Relaxed structures from a DFT study of As on Ga's site next to Cu on Ga's site in GaAs (F-43m)

They can include metastable forms and reference structures, such as a clean host or a free molecule. Learned potentials proposed many of the starting structures, and made any amorphous part.

A periodic cell (As129CuGa126, charge +1, net moment 1 μB), relaxed in HSE06:
256
Lattice="-11.3671 11.3671 11.3671 11.3671 -11.3671 11.3671 11.3671 11.3671 -11.3671" pbc="T T T"
As 12.793 7.112 -7.112
As 9.94 9.941 -7.086
Ga 11.361 5.683 -5.684
Ga 8.51 8.51 -5.669
Ga 11.363 11.365 -5.664
Ga 8.528 14.203 -5.684
As 7.099 4.26 -4.26
As 12.791 4.267 -4.268
As 4.262 7.105 -4.261
As 9.944 7.101 -4.257
As 7.102 9.946 -4.259
As 4.271 12.787 -4.271
As 9.942 12.787 -4.257
Ga 2.856 17.029 -2.853
Ga 11.37 2.846 -2.843
Ga 17.051 2.848 -2.845
Ga 2.837 5.693 -2.837
Ga 8.52 5.679 -2.836
Ga 14.203 5.691 -2.844
Ga 5.68 8.524 -2.836
Ga 11.36 8.526 -2.834
Ga 2.848 11.367 -2.845
Ga 8.522 11.363 -2.834
Ga 5.691 14.202 -2.844
As 4.247 4.25 -1.424
As 9.948 4.264 -1.42
As 15.624 4.272 -1.426
As 1.423 7.118 -1.421
As 7.097 7.098 -1.418
As 12.784 7.108 -1.417
As 4.265 9.95 -1.419
As 9.941 9.945 -1.414
As 1.425 12.784 -1.422
As 7.106 12.787 -1.417
As 4.268 15.621 -1.421
As 1.426 18.439 -1.422
Ga 19.847 2.86 -0.09
Ga 2.863 19.863 -0.053
Ga 11.372 0.003 -0.004
Ga 8.531 2.841 0
Ga 14.211 2.844 -0.008
Ga 2.851 2.855 0.049
Ga 5.676 5.677 0.007
Ga 11.366 5.687 0.004
Ga 2.843 8.534 0.004
Ga 8.518 8.523 0.008
Ga 14.206 8.525 0.005
Ga 0 11.367 0.001
Ga 5.686 11.366 0.007
Ga 2.848 14.198 0.001
Ga 0.005 17.022 0.005
As 1.443 -1.43 1.444
As 7.112 -1.42 1.418
As 4.285 1.424 1.422
As 9.951 1.424 1.421
As 15.647 1.418 1.394
As 21.308 1.423 1.406
As 1.421 4.287 1.422
As 7.109 4.262 1.418
As 12.789 4.263 1.42
As -1.422 7.118 1.423
As 4.263 7.109 1.42
As 9.945 7.107 1.427
As 7.104 9.946 1.428
As 12.781 9.945 1.428
As 1.423 9.951 1.423
As -1.423 12.784 1.425
As 4.266 12.786 1.426
As 9.94 12.789 1.426
As 1.425 15.615 1.426
As -1.423 18.438 1.427
Ga 5.69 -2.835 2.836
Ga 11.371 -2.842 2.84
Ga 19.872 -0.059 2.844
Ga 8.532 0.005 2.841
Ga 14.219 -0.002 2.825
Ga 11.37 2.847 2.845
Ga 17.049 2.837 2.825
Ga -2.838 5.692 2.836
Ga 8.526 5.684 2.844
Ga 14.208 5.682 2.84
Ga 0.003 8.534 2.844
Ga -2.846 11.367 2.849
Ga 2.848 11.364 2.849
Ga 0 14.198 2.848
Ga 5.686 14.204 2.85
Ga 2.84 17.041 2.84
Ga 2.871 0.054 2.871
Ga 0.048 2.855 2.852
Ga 5.7 2.854 2.853
Ga 2.853 5.699 2.854
Ga 5.683 8.526 2.85
Ga 11.356 8.533 2.854
Ga 8.519 11.373 2.855
Ga -2.854 17.029 2.857
Ga -0.053 19.863 2.863
As 18.485 1.422 4.242
As -1.425 4.25 4.247
As 7.101 -4.254 4.258
As 12.789 -4.265 4.266
As 4.257 -1.424 4.258
As 9.95 -1.418 4.259
As 15.632 -1.421 4.256
As 1.421 1.424 4.285
As 7.11 1.422 4.265
As 12.797 1.42 4.252
As 4.264 4.262 4.264
As 9.948 4.269 4.27
As 15.633 4.259 4.256
As -4.261 7.105 4.261
As 1.42 7.108 4.264
As 7.103 7.096 4.261
As 12.782 7.103 4.263
As -1.42 9.949 4.266
As 4.268 9.949 4.269
As 9.926 9.944 4.282
As -4.272 12.787 4.272
As 1.425 12.786 4.266
As 7.097 12.787 4.276
As -1.422 15.621 4.269
As 4.262 15.633 4.263
Ga 5.677 -5.672 5.678
Ga 11.36 -5.686 5.685
Ga 17.043 -5.688 5.688
Ga 2.835 -2.835 5.69
Ga 8.524 -2.835 5.677
Ga 14.208 -2.842 5.683
Ga 5.683 0.008 5.684
Ga 11.373 0.001 5.678
Ga 17.057 -0.006 5.674
Ga 8.529 2.846 5.689
Ga 14.213 2.838 5.677
Ga 2.852 2.854 5.7
Ga 0.006 5.677 5.677
Ga 5.684 5.685 5.685
Ga 11.364 5.695 5.697
Ga -2.837 8.524 5.68
Ga 2.85 8.526 5.684
Ga 8.477 8.537 5.706
Ga 14.204 8.519 5.678
Ga 5.717 11.327 5.718
Ga 0.006 11.366 5.687
Ga 11.304 11.387 5.718
Ga -2.845 14.202 5.691
Ga 2.848 14.204 5.687
As 7.093 -7.09 7.093
As 12.792 -7.107 7.119
As 4.257 -4.254 7.102
As 9.945 -4.254 7.1
As 1.418 -1.42 7.113
As 7.1 -1.419 7.101
As 12.791 -1.418 7.102
As 4.264 1.422 7.111
As 9.949 1.42 7.102
As -4.26 4.26 7.099
As 1.417 4.261 7.11
As 7.107 4.266 7.108
As 12.788 4.258 7.1
As -1.419 7.098 7.098
As 4.258 7.094 7.104
As 9.935 7.125 7.119
As 15.629 7.1 7.099
As -4.26 9.946 7.102
As 1.427 9.946 7.105
As 12.761 9.94 7.095
As -1.418 12.787 7.107
As 4.274 12.786 7.097
As 9.862 12.795 7.149
As 7.156 9.98 7.161
Ga 8.508 -5.667 8.508
Ga 5.676 -2.835 8.525
Ga 11.364 -2.833 8.521
Ga 2.84 0.005 8.533
Ga 8.523 0.003 8.523
Ga -0.001 2.841 8.532
Ga 5.688 2.846 8.53
Ga 11.371 2.836 8.526
Ga -2.836 5.679 8.521
Ga 2.842 5.683 8.527
Ga 8.53 5.684 8.531
Ga -5.67 8.51 8.511
Ga 0.007 8.523 8.519
Ga 5.703 8.535 8.478
Ga 11.39 8.512 8.55
Ga -2.835 11.363 8.523
Ga 2.854 11.372 8.52
Cu 8.522 11.371 8.519
Ga -5.685 14.203 8.528
As 9.945 -7.068 9.944
As 7.099 -4.254 9.946
As 9.944 -1.416 9.945
As 7.101 1.42 9.95
As -1.421 4.263 9.949
As 4.269 4.269 9.949
As 9.946 4.254 9.946
As -4.258 7.101 9.945
As 1.425 7.106 9.946
As 7.118 7.125 9.936
As -7.086 9.941 9.941
As -1.415 9.945 9.942
As 4.28 9.942 9.926
As 9.888 9.986 9.891
As -4.257 12.788 9.943
As 1.425 12.789 9.941
As 7.146 12.792 9.862
As 4.258 -1.418 9.951
As 1.42 1.423 9.952
Ga 5.717 11.384 11.305
Ga 5.685 -5.686 11.36
Ga 11.364 -5.656 11.365
Ga 8.521 -2.833 11.365
Ga -0.005 0.003 11.373
Ga 5.677 0.001 11.373
Ga -2.844 2.845 11.371
Ga 2.844 2.847 11.37
Ga 8.525 2.836 11.372
Ga -5.684 5.683 11.362
Ga 0.003 5.686 11.366
Ga 5.697 5.694 11.365
Ga -2.834 8.526 11.36
Ga 2.852 8.533 11.357
Ga 8.549 8.511 11.392
As 11.358 11.322 11.358
Ga -5.665 11.365 11.363
As 7.119 -7.109 12.79
As 4.265 -4.265 12.79
As 7.101 -1.418 12.792
As 4.252 1.42 12.797
As -4.268 4.267 12.792
As 1.419 4.263 12.79
As 7.1 4.257 12.789
As -7.112 7.112 12.794
As -1.418 7.108 12.785
As 4.262 7.103 12.783
As 1.426 9.945 12.781
As 7.095 9.939 12.763
Ga 5.682 -2.842 14.209
Ga 2.825 -0.001 14.22
Ga -0.008 2.845 14.211
Ga 5.677 2.838 14.213
Ga -2.844 5.692 14.203
Ga 2.839 5.682 14.208
Ga 5.677 8.519 14.205
As 4.256 -1.421 15.632
As 1.394 1.418 15.647
As -1.426 4.273 15.624
As 4.256 4.259 15.634
As 7.098 7.1 15.63
Ga 5.687 -5.689 17.043
Ga 2.825 2.838 17.049
Ga 5.673 -0.006 17.058
Ga -2.842 2.849 17.051
As 4.241 1.422 18.486
Ga -0.088 2.862 19.844
Ga 2.844 -0.059 19.873
As 1.405 1.424 21.308

A periodic cell (As129CuGa126), relaxed in HSE06:
256
Lattice="-11.3671 11.3671 11.3671 11.3671 -11.3671 11.3671 11.3671 11.3671 -11.3671" pbc="T T T"
As 12.794 7.11 -7.111
As 9.94 9.942 -7.087
Ga 11.363 5.681 -5.683
Ga 8.511 8.511 -5.671
Ga 14.207 8.525 -5.675
Ga 11.364 11.363 -5.666
Ga 8.526 14.201 -5.688
As 7.097 4.259 -4.261
As 4.262 7.105 -4.262
As 9.943 7.1 -4.258
As 15.629 7.102 -4.265
As 7.101 9.947 -4.261
As 12.787 9.945 -4.255
As 9.942 12.787 -4.258
As 7.106 15.626 -4.269
Ga 2.852 17.036 -2.85
Ga 11.371 2.843 -2.843
Ga 17.061 2.825 -2.803
Ga 8.519 5.678 -2.837
Ga 14.202 5.689 -2.837
Ga 5.679 8.524 -2.839
Ga 11.358 8.526 -2.833
Ga 8.521 11.364 -2.835
Ga 5.688 14.202 -2.845
As 12.792 1.423 -1.425
As 4.243 4.247 -1.425
As 9.947 4.263 -1.421
As 15.619 4.27 -1.424
As 7.095 7.098 -1.419
As 12.781 7.109 -1.419
As 4.261 9.946 -1.42
As 9.94 9.946 -1.415
As 1.422 12.785 -1.423
As 7.103 12.787 -1.417
As 4.266 15.622 -1.422
Ga 19.801 2.839 -0.104
Ga 2.861 19.864 -0.05
Ga 11.373 0.004 -0.003
Ga 17.053 0.062 -0.034
Ga 2.842 2.845 0.04
Ga 8.529 2.841 0
Ga 14.205 2.85 0.001
Ga 5.672 5.675 0.004
Ga 11.361 5.689 0.005
Ga 17.046 5.676 -0.003
Ga 2.837 8.527 0
Ga 8.515 8.523 0.008
Ga 14.205 8.526 0.003
Ga 5.683 11.364 0.006
Ga 2.846 14.199 0.001
Ga 0.003 17.033 0.004
Ga 5.683 17.048 -0.003
As 1.444 -1.429 1.444
As 7.111 -1.423 1.42
As 4.282 1.424 1.422
As 9.949 1.424 1.422
As 15.613 1.422 1.426
As 21.3 1.421 1.396
As 1.416 4.28 1.417
As 7.108 4.262 1.417
As 12.781 4.267 1.423
As 4.261 7.107 1.419
As 9.944 7.109 1.424
As 1.421 9.949 1.422
As 7.103 9.947 1.427
As 12.785 9.946 1.423
As -1.424 12.785 1.423
As 4.265 12.786 1.426
As 9.942 12.79 1.426
As 1.423 15.619 1.423
As 7.099 15.632 1.426
Ga 5.692 -2.842 2.841
Ga 19.87 -0.061 2.837
Ga 8.531 0.004 2.842
Ga 14.199 0.005 2.843
Ga 0.039 2.845 2.843
Ga 17.039 2.843 2.829
Ga 11.364 2.851 2.849
Ga 2.848 5.694 2.848
Ga 8.522 5.688 2.844
Ga 14.203 5.686 2.843
Ga -0.001 8.527 2.838
Ga 2.849 11.36 2.85
Ga 0 14.199 2.847
Ga 2.843 17.037 2.843
Ga 2.87 0.05 2.871
Ga 5.697 2.855 2.852
Ga 5.682 8.526 2.851
Ga 11.353 8.54 2.853
Ga 8.523 11.37 2.859
Ga 5.692 14.196 2.855
Ga -2.851 17.036 2.853
Ga -0.051 19.864 2.862
As 18.483 1.423 4.239
As -1.426 4.247 4.244
As 12.789 -4.265 4.264
As 4.259 -1.427 4.26
As 9.947 -1.421 4.261
As 15.627 -1.421 4.258
As 1.421 1.424 4.283
As 7.109 1.423 4.265
As 12.78 1.422 4.267
As 4.264 4.266 4.265
As 9.945 4.274 4.271
As 15.628 4.263 4.261
As -4.262 7.106 4.263
As 1.418 7.107 4.262
As 7.107 7.103 4.26
As 12.781 7.107 4.261
As -1.421 9.947 4.261
As 4.272 9.952 4.273
As 9.941 9.95 4.279
As 1.425 12.786 4.265
As 7.105 12.786 4.28
As -1.423 15.622 4.267
As 4.264 15.627 4.265
Ga 17.045 -5.686 5.684
Ga 8.524 -2.843 5.679
Ga 14.207 -2.842 5.682
Ga 5.684 0.006 5.685
Ga 11.363 0.002 5.686
Ga 17.055 -0.004 5.671
Ga 14.206 2.842 5.681
Ga 2.851 2.855 5.698
Ga 8.526 2.852 5.689
Ga 0.004 5.675 5.673
Ga 5.684 5.696 5.685
Ga 11.36 5.704 5.7
Ga 17.05 5.681 5.679
Ga -2.84 8.525 5.68
Ga 2.85 8.527 5.682
Ga 14.201 8.526 5.68
Ga 8.476 8.56 5.706
Ga 5.729 11.327 5.729
Ga 0.005 11.364 5.684
Ga -2.845 14.202 5.689
Ga 2.854 14.196 5.693
Ga 5.691 17.038 5.691
As 12.793 -7.11 7.116
As 9.943 -4.264 7.1
As 7.101 -1.423 7.101
As 12.786 -1.421 7.103
As 4.265 1.423 7.109
As 9.944 1.423 7.106
As 15.635 1.42 7.095
As 1.416 4.262 7.109
As 7.106 4.273 7.107
As 12.784 4.263 7.102
As -1.42 7.098 7.096
As 4.259 7.103 7.108
As 9.936 7.135 7.115
As 15.628 7.103 7.098
As -4.262 9.947 7.102
As 1.427 9.948 7.104
As 12.76 9.947 7.081
As 9.882 12.736 7.122
As -1.418 12.787 7.104
As 4.28 12.786 7.106
As 1.425 15.632 7.099
As 7.101 15.61 7.101
As 7.17 9.983 7.17
Ga 8.506 -5.686 8.507
Ga 14.202 -5.678 8.522
Ga 5.678 -2.842 8.525
Ga 11.36 -2.842 8.519
Ga 2.841 0.004 8.532
Ga 8.522 0.002 8.523
Ga 14.211 -0.002 8.52
Ga -0.001 2.841 8.53
Ga 11.368 2.841 8.527
Ga 5.689 2.852 8.527
Ga -2.837 5.678 8.52
Ga 2.843 5.689 8.523
Ga 8.529 5.7 8.529
Ga -5.672 8.511 8.512
Ga 0.007 8.523 8.516
Ga 11.381 8.535 8.55
Ga 5.706 8.56 8.476
Ga -2.836 11.364 8.522
Ga 2.858 11.37 8.523
Cu 8.524 11.391 8.525
Ga -5.688 14.201 8.526
As 9.933 -7.102 9.934
As 7.099 -4.264 9.944
As 12.783 -4.26 9.944
As 4.261 -1.421 9.947
As 9.943 -1.421 9.943
As 1.421 1.424 9.95
As 7.105 1.423 9.944
As -1.422 4.263 9.948
As 4.27 4.274 9.945
As 9.944 4.262 9.944
As -4.259 7.1 9.944
As 1.424 7.109 9.944
As 7.114 7.135 9.937
As 12.789 7.081 9.94
As -7.088 9.942 9.941
As -1.416 9.946 9.94
As 4.278 9.95 9.941
As 9.87 9.996 9.87
As 7.121 12.736 9.884
As -4.259 12.787 9.943
Ga 11.349 -5.68 11.35
Ga 8.519 -2.842 11.361
Ga -0.004 0.004 11.373
Ga 5.685 0.002 11.363
Ga 11.365 -0.002 11.366
Ga -2.843 2.843 11.372
Ga 8.526 2.841 11.368
Ga 2.848 2.851 11.364
Ga 0.004 5.689 11.362
Ga 5.699 5.704 11.361
Ga -2.834 8.526 11.359
Ga 2.852 8.54 11.354
Ga 8.549 8.535 11.382
As 11.351 11.316 11.351
Ga -5.667 11.363 11.365
As 7.115 -7.11 12.794
As 4.263 -4.265 12.789
As 9.943 -4.26 12.784
As 7.102 -1.421 12.787
As 4.266 1.423 12.781
As 1.422 4.267 12.782
As 7.101 4.263 12.785
As -7.112 7.11 12.794
As -1.42 7.109 12.782
As 4.261 7.108 12.782
As 9.939 7.082 12.79
As 1.422 9.946 12.786
As 7.08 9.947 12.761
Ga 8.521 -5.678 14.203
Ga 5.681 -2.841 14.208
Ga 2.843 0.005 14.2
Ga 8.52 -0.002 14.212
Ga 0 2.85 14.206
Ga 5.681 2.842 14.207
Ga -2.838 5.688 14.203
Ga 2.842 5.686 14.204
Ga 0.002 8.526 14.206
Ga 5.679 8.526 14.202
As 4.257 -1.421 15.627
As 1.426 1.422 15.614
As 7.095 1.42 15.636
As -1.425 4.27 15.62
As 4.261 4.263 15.629
As -4.266 7.101 15.629
As 7.098 7.103 15.628
Ga 2.828 2.843 17.039
Ga -0.004 5.676 17.047
Ga 5.67 -0.004 17.056
Ga -0.035 0.061 17.054
Ga -2.804 2.824 17.062
As 4.238 1.423 18.484
Ga -0.105 2.838 19.802
Ga 2.836 -0.061 19.871
As 1.395 1.421 21.301

A periodic cell (As129CuGa126, charge -1, net moment 1 μB), relaxed in HSE06:
256
Lattice="-11.3671 11.3671 11.3671 11.3671 -11.3671 11.3671 11.3671 11.3671 -11.3671" pbc="T T T"
As 12.795 7.092 -7.091
As 9.942 9.944 -7.1
Ga 11.369 5.671 -5.672
Ga 8.52 8.519 -5.68
Ga 11.364 11.363 -5.678
Ga 8.522 14.206 -5.686
As 7.103 4.262 -4.263
As 4.266 7.11 -4.264
As 9.945 7.102 -4.26
As 15.632 7.099 -4.261
As 7.103 9.948 -4.263
As 9.943 12.787 -4.262
Ga 11.372 2.838 -2.836
Ga 17.068 2.819 -2.796
Ga 8.523 5.682 -2.839
Ga 14.204 5.686 -2.834
Ga 5.684 8.527 -2.84
Ga 11.361 8.528 -2.836
Ga 2.839 11.366 -2.84
Ga 8.523 11.366 -2.839
Ga 5.686 14.203 -2.841
Ga 2.849 17.04 -2.843
As 12.795 1.42 -1.421
As 4.257 4.26 -1.426
As 9.946 4.262 -1.42
As 15.62 4.271 -1.422
As 7.102 7.104 -1.419
As 12.781 7.11 -1.419
As 4.261 9.946 -1.419
As 9.943 9.949 -1.416
As 1.419 12.788 -1.419
As 7.105 12.786 -1.417
As 4.268 15.623 -1.419
As 1.427 18.453 -1.423
Ga 19.794 2.846 -0.069
Ga 11.373 0.005 -0.001
Ga 17.064 0.061 -0.032
Ga 2.837 2.841 0.002
Ga 8.525 2.84 -0.001
Ga 14.208 2.85 0.004
Ga 5.679 5.681 0
Ga 11.361 5.689 0.006
Ga 17.036 5.687 0.003
Ga 2.837 8.522 -0.001
Ga 8.52 8.527 0.008
Ga -0.002 11.364 -0.001
Ga 5.684 11.363 0.007
Ga 2.847 14.201 0.004
Ga 0.005 17.041 0.006
Ga 2.869 19.853 -0.023
As 7.107 -1.422 1.421
As 12.792 -1.418 1.416
As 4.263 1.418 1.415
As 9.947 1.423 1.422
As 15.617 1.422 1.428
As 21.23 1.464 1.439
As 1.411 4.262 1.412
As 7.103 4.259 1.417
As 12.782 4.267 1.424
As 4.259 7.102 1.419
As 9.943 7.108 1.426
As 1.419 9.946 1.42
As 7.103 9.946 1.429
As 12.782 9.949 1.426
As -1.42 12.788 1.42
As 4.265 12.785 1.427
As 1.425 15.622 1.426
As 7.109 15.622 1.427
As -1.424 18.453 1.427
As 1.475 21.24 1.475
Ga 5.692 -2.846 2.846
Ga 11.371 -2.836 2.834
Ga 8.527 0.003 2.843
Ga 14.203 0.007 2.844
Ga 19.857 -0.031 2.847
Ga 0.001 2.841 2.838
Ga 5.683 2.844 2.842
Ga 11.363 2.85 2.849
Ga 17.038 2.847 2.836
Ga 2.838 5.68 2.838
Ga 8.518 5.685 2.843
Ga 14.2 5.69 2.846
Ga -0.002 8.522 2.838
Ga 5.679 8.522 2.85
Ga -2.841 11.366 2.84
Ga 2.846 11.359 2.846
Ga 0.003 14.201 2.848
Ga -2.844 17.04 2.849
Ga 2.848 17.037 2.849
Ga 2.86 0.011 2.86
Ga 11.351 8.541 2.857
Ga 8.524 11.368 2.863
Ga 5.696 14.193 2.858
Ga -0.024 19.853 2.869
As 12.791 -4.256 4.255
As 18.469 -4.261 4.259
As 4.269 -1.426 4.27
As 9.946 -1.421 4.262
As 15.629 -1.419 4.259
As 1.415 1.418 4.263
As 7.104 1.423 4.264
As 12.781 1.423 4.268
As 18.463 1.424 4.262
As -1.427 4.26 4.258
As 4.26 4.261 4.26
As 9.944 4.272 4.27
As 15.624 4.266 4.266
As -4.265 7.11 4.267
As 1.418 7.102 4.26
As 7.106 7.101 4.26
As 12.78 7.11 4.265
As -1.42 9.946 4.262
As 4.266 9.95 4.267
As 9.94 9.95 4.284
As 1.426 12.785 4.266
As 7.107 12.783 4.284
As -1.42 15.623 4.268
As 4.268 15.622 4.269
Ga 17.05 -5.682 5.681
Ga 2.845 -2.846 5.693
Ga 8.527 -2.845 5.683
Ga 14.21 -2.838 5.679
Ga 5.689 0.002 5.69
Ga 11.362 0.002 5.686
Ga 17.044 0.001 5.684
Ga 2.841 2.843 5.683
Ga 14.203 2.845 5.685
Ga 8.523 2.851 5.687
Ga -0.001 5.681 5.68
Ga 5.68 5.692 5.681
Ga 11.355 5.705 5.701
Ga -2.841 8.527 5.684
Ga 2.849 8.522 5.679
Ga 14.196 8.533 5.687
Ga 8.473 8.559 5.713
Ga 5.724 11.318 5.725
Ga 0.006 11.363 5.685
Ga -2.841 14.203 5.687
Ga 2.858 14.193 5.697
Ga 5.695 17.034 5.696
As 12.797 -7.091 7.097
As 9.944 -4.267 7.102
As 1.42 -1.422 7.108
As 7.106 -1.423 7.107
As 12.786 -1.421 7.104
As 4.263 1.423 7.105
As 9.943 1.424 7.106
As 15.625 1.422 7.106
As -4.264 4.262 7.104
As 1.417 4.259 7.104
As 7.106 4.274 7.107
As 12.783 4.266 7.104
As -1.42 7.104 7.103
As 4.26 7.101 7.107
As 9.941 7.136 7.115
As 15.625 7.106 7.102
As -4.263 9.948 7.104
As 1.428 9.946 7.104
As 12.764 9.951 7.09
As 9.891 12.743 7.132
As -1.418 12.786 7.106
As 4.283 12.783 7.108
As 1.427 15.622 7.109
As 7.104 15.607 7.105
As 7.166 9.991 7.166
Ga 8.515 -5.697 8.516
Ga 14.207 -5.677 8.519
Ga 5.682 -2.845 8.528
Ga 11.363 -2.846 8.52
Ga 2.842 0.003 8.528
Ga 8.525 0.001 8.526
Ga -0.001 2.84 8.526
Ga 11.365 2.845 8.528
Ga 5.686 2.851 8.523
Ga -2.839 5.682 8.524
Ga 2.843 5.685 8.519
Ga 8.528 5.707 8.529
Ga -5.68 8.519 8.521
Ga 0.007 8.527 8.521
Ga 5.712 8.559 8.473
Ga -2.839 11.366 8.524
Ga 2.862 11.368 8.524
Cu 8.524 11.395 8.524
Ga -5.687 14.206 8.523
Ga 11.37 8.545 8.566
As 9.936 -7.117 9.937
As 7.101 -4.268 9.945
As 12.784 -4.265 9.944
As 4.261 -1.421 9.947
As 9.945 -1.423 9.945
As 1.421 1.423 9.948
As 7.105 1.424 9.943
As -1.42 4.262 9.947
As 4.269 4.272 9.945
As 9.944 4.267 9.945
As -4.261 7.102 9.946
As 1.426 7.108 9.944
As 7.114 7.136 9.942
As -7.101 9.943 9.943
As -1.417 9.949 9.944
As 4.283 9.951 9.941
As 9.872 9.989 9.872
As 7.132 12.742 9.892
As -4.263 12.787 9.944
Ga 11.348 -5.692 11.349
Ga 2.833 -2.836 11.371
Ga 8.52 -2.846 11.363
Ga -0.002 0.005 11.374
Ga 5.686 0.002 11.363
Ga -2.837 2.838 11.373
Ga 2.848 2.85 11.363
Ga 8.527 2.845 11.366
Ga -5.672 5.67 11.37
Ga 0.005 5.689 11.362
Ga 5.7 5.705 11.356
Ga -2.837 8.528 11.362
Ga 2.857 8.541 11.351
Ga 8.565 8.546 11.371
As 11.36 11.334 11.361
Ga -5.679 11.363 11.364
As 7.096 -7.09 12.798
As 4.254 -4.256 12.792
As 9.944 -4.265 12.784
As 7.103 -1.421 12.787
As -1.422 1.42 12.796
As 4.267 1.423 12.781
As 1.423 4.267 12.782
As 7.104 4.266 12.784
As -7.092 7.091 12.796
As -1.419 7.11 12.782
As 4.265 7.11 12.781
As 7.09 9.951 12.765
Ga 8.518 -5.677 14.208
Ga 5.678 -2.838 14.21
Ga 2.843 0.007 14.203
Ga 0.003 2.85 14.209
Ga 5.685 2.845 14.204
Ga -2.834 5.686 14.205
Ga 2.846 5.69 14.201
Ga 5.686 8.533 14.197
As 4.258 -1.419 15.63
As 1.427 1.422 15.618
As 7.105 1.421 15.626
As -1.422 4.271 15.621
As 4.265 4.266 15.625
As -4.261 7.099 15.633
Ga 5.683 0.001 17.045
Ga 2.835 2.847 17.039
Ga 0.002 5.686 17.037
Ga 5.68 -5.682 17.051
Ga -0.033 0.061 17.064
Ga -2.797 2.819 17.069
As 4.261 1.424 18.464
Ga -0.07 2.845 19.795
Ga 2.846 -0.031 19.858
As 1.437 1.462 21.233
